DFT results

compound; space group; system; method; remark; result
BiCo2MgO6; R3, no. 146; neutral vacant cobalt site (site 1 of 2), vs. pure elements, 40 atoms/cell; DFT (PBEsol); -; formation energy E_f 2.68 eV
CuNiYLa; Amm2, no. 38; neutral antisite nickel on the copper sublattice, supercell size: 24 atoms; r2SCAN+rVV10; -; electronic density of states near the Fermi level (within about 0.4 eV) 0.779 states/eV per atom
Al2Fe3Si3; P-1, no. 2; zinc on the aluminum site (15-fold site), site fraction 1/8; r2SCAN+rVV10; -; energy of substitution 0.93 eV
WNiO4; P2/c, no. 13; bismuth on the nickel site, site fraction 1/4; DFT (PBEsol); not the ground state; energy of substitution 0.16 eV